Calculated properties

With r²SCAN + T-matrix and Boltzmann transport, we obtain for Au_{C} in 4H-silicon carbide (4H polytype, C(h) site, q = +1, no phonon-carrier scattering, directionally averaged) (remark: this method missed its lab check on dopants that give free carriers; the defect's scattering is probably a little low; rough, as it's largely extrapolated to long waves) a lattice thermal conductivity at 300 K (1e21 defects/cm³) of 16.6 W/(m K).
With DFT (r2SCAN), we obtain for an In atom (bonded to 6 O; to 5 O without the defect; 3.94 Å from the defect) at an O vacancy (charge +2; the missing O was bonded to 1 In, 1 Ga and 2 Zn; nearest metals Zn at 1.9 Å, In at 2.4 Å, Zn at 2.8 Å, Ga at 2.8 Å and Ga at 3.6 Å) in a-In–Ga–Zn–O with cation ratio In:Ga:Zn = 2:1:1 (remark: such values missed their lab check, which had only other elements; a learned potential made the glass; includes a lasting rearrangement of the glass; the sign means little, as η is near 1) a quadrupole coupling C_Q of ¹¹⁵In of 225 MHz and a field-gradient asymmetry η of 0.97.